compound	space group	case	theory	result
C4 Ta2 W1 Zr1	R3m	-	MACE-MPA-0 (machine-learned potential)	c44 223.5 GPa; polycrystalline Poisson's ratio ν (Hill average) 0.273; polycrystalline longitudinal sound velocity 6.968 km s⁻¹; polycrystalline shear wave velocity 3.895 km s⁻¹; Debye temperature from elastic wave velocities 574.1 K
Pb4 S1 Se4 Sn1(100) surface	I4/m	slab thickness = 14.3 Å	LDA	E_vac − E_CBM 4.22 eV